MgSc3Ru2 (space group P4/mmm), (110) surface, 4.5 Å film; DFT-r2SCAN (remark: doubtful); DOS within ~0.2 eV of E_F 0.717 states/eV per atom
Ac1 Ge1 Mo1 O6 (space group P312), neutral Geᵢ, calculated in a cell of 27 atoms; DFT-r2SCAN (remark: doubtful); DOS within ~0.4 eV of E_F 0.128 states/eV per atom; spin polarisation near the Fermi level 28.09 %; cell spin magnetic moment 2.975 μB; largest atomic spin magnetic moment 1.579 μB
Ca1 Cd1 Fe2 Ge4 O12 (space group C2); PET-OMat-S (machine-learned potential); polycrystalline transverse sound velocity 2.752 km/s; Debye temperature (elastic) 393.7 K
Ca1 Ge1 Pt1 (space group P2₁/c); DFT-HSE06; DOS within ~0.4 eV of E_F 0.200 states/eV per atom
Cu1 Ta2 V3 (space group R3̄m); DFT-HSE06; average volume per atom 14.5 Å³/atom
Cr1 Rh1 V4 (space group P2/m); DFT-PBEsol; average volume per atom 12.7 Å³/atom
(101) Co2 Cu1 Pt3 surface (space group P4/mmm), 5.2 Å slab; HSE12 (remark: doubtful); E_vac − E_F 4.79 eV
Al1 Co3 Ti2 (space group Cmmm), Zr(Ti), substituted fraction x = 1/8; DFT-r2SCAN; substitution energy 0.69 eV
A15 Mo3Al (space group Pm-3n); AM05; DOS within ~0.4 eV of E_F 0.427 states/eV per atom
Ni4 Pd1, thin film exposing the (110) face, parent-cubic {210} orientation, thickness of about 8 Å, with replacement of the outermost nickel by platinum; DFT-PBEsol; net magnetization 0.58 μ_B/atom
(112̄0) C1 Hf1 Te1 Zr1 surface (space group P3̄m1), 7.0 Å slab; rev-vdW-DF2; DOS within ~0.2 eV of E_F 0.643 states/eV per atom
In8 Sn3 Sr3 (space group C2/m), neutral Vac(Sn) (12-fold site), calculated in a cell of 28 atoms; DFT-r2SCAN; DOS within ~0.4 eV of E_F 0.373 states/eV per atom
(101̄0) Ga3 Ir2 Rh1 Zr3 surface (space group P6̄2m), 12.4 Å slab; HISS; DOS within ~0.2 eV of E_F 0.431 states/eV per atom
As1 B4 P1 Sb2 (space group Pmm2), neutral Pᵢ, calculated in a cell of 64 atoms; TASK (remark: doubtful: the moment doesn't fit the electron count, so bands are partly filled on this k-mesh); cell spin magnetic moment 0.510 μB; largest atomic spin magnetic moment 0.058 μB
Co3 Cu5 (space group P2/m); DFT-r2SCAN (remark: doubtful: it includes the strain energy of another functional's geometry); E_f 0.13 eV/atom
H1 In1 K1 Sb1 (space group R3m), neutral Vac(K), vs. pure elements, 52 atoms/cell; DFT-HSE06 (remark: doubtful: it includes the strain energy of another functional's geometry); defect formation energy 2.29 eV
Nb4W3 (space group Cm), (010) surface, 6.4 Å film; DFT-HSE06 (remark: doubtful: it includes the strain energy of another functional's geometry); γ_surf 3.41 J m⁻²
Au3 Cu2 In3 Pd1 (space group P6̄2m), neutral Vac(Cu), vs. pure elements, 27 atoms/cell; DFT-HSE06 (remark: doubtful: it includes the strain energy of another functional's geometry); defect formation energy 0.04 eV
(112̄0) Ag1 Ba1 P1 surface (space group P6₃/mmc), 8.9 Å slab; DFT-PBEsol; E_vac − E_CBM 2.68 eV
As1 S1 Si1, neutral As(S) in a sheet, calculated in a cell of 36 atoms; HSE12s (remark: doubtful); ionization potential (IP) 6.10 eV
VMn2Se3 (space group Pm); r2SCAN+rVV10 (remark: doubtful: it relaxed to a cell whose proportions differ from the given one's by over 8%); largest atomic spin magnetic moment 4.085 μB
(100) Ca2 Mg5 Y1 surface (space group I4/mmm), 8.0 Å slab; DFT-r2SCAN; E_vac − E_F 3.41 eV
Ir3 Rh1 Sr2 (space group R3̄m), neutral Vac(Ir), vs. pure elements, 24 atoms/cell; vdW-DF3-opt1 (remark: doubtful: it includes the strain energy of another functional's geometry); defect formation energy 1.39 eV
C1 Ge9 Si2 (space group P3m1); HISS; DOS within ~0.4 eV of E_F 0.042 states/eV per atom
(010) Au2 Bi2 Sn1 surface (space group P2₁/m), 8.6 Å slab; DFT-HSE06; E_vac − E_F 4.17 eV
purple plague (AuAl2) (space group Fm-3m), Sn substituting for Au, 1 in 16; MVS (remark: doubtful); DOS within ~0.4 eV of E_F 0.277 states/eV per atom
Mo5 S7 Se1 Te2 (space group Cm); rev-vdW-DF2 (remark: doubtful: it includes the strain energy of another functional's geometry); E_f -0.85 eV/atom
Ca5Au4Ge (space group P4/mmm), (110) surface, 7.5 Å film; DFT-HSE06; calculated E_gap 0.00 eV
Pb4 S7 Se1 Sn4 (space group Pm), neutral Vac(S) (site 7 of 7), vs. pure elements, 32 atoms/cell; SevenNet-l3i5 (machine-learned potential); defect formation energy 1.73 eV
Mo1 Te8 V1 W2 (space group P3m1), neutral vanadium-on-W antisite (site 1 of 2), vs. pure elements, 36 atoms/cell; r2SCAN+rVV10; defect formation energy -0.62 eV
(001) Ba1 Ga1 Pt1 surface (space group P2₁3), 3.4 Å slab; DFT-PBEsol (remark: doubtful); DOS within ~0.2 eV of E_F 0.694 states/eV per atom
Be1 Cd1 Mg2 S4 (space group R3m), In(Cd) (site 1 of 2), substituted fraction x = 1/6; DFT-PBEsol (remark: doubtful: the moment doesn't fit the electron count, so bands are partly filled on this k-mesh); cell spin magnetic moment 0.778 μB; largest atomic spin magnetic moment 0.168 μB